formula & method & remark & result \\
\hline
interstitial H in amorphous In-Sn oxide (In:Sn = 9:1) & r2SCAN meta-GGA & a learned potential made the glass; the activation energy is too high, to judge by measurements on In-Ga-Zn oxides & SD across samples of the long-range migration barrier (from the deepest site), charge +1 0.12 eV \\
O vacancy in amorphous In–Zn–O with a cation ratio In:Zn of 1:3 & HISS & a learned potential made the glass; not checked against measurements & SD across samples of the long-range migration barrier (from the deepest site), charge +2 0.24 eV \\